An O atom (bonded to 1 Ga and 2 Zn; 3.58 Å from the defect) at interstitial H (charge -1; as a hydroxyl; nearest metals Zn at 2.4 Å, Ga at 2.5 Å, Ga at 2.7 Å, Zn at 2.9 Å and Zn at 2.9 Å) in amorphous InGaZnO4 was studied in HSE06 on r²SCAN geometries (remark: such values missed their lab check; a learned potential made the glass; it may ionize in a larger cell; metals trap two of the electrons, and in HSE06 such forms are almost never as stable as charge +1), where its nuclear quadrupole coupling constant C_Q of ¹⁷O equals 5.07 MHz.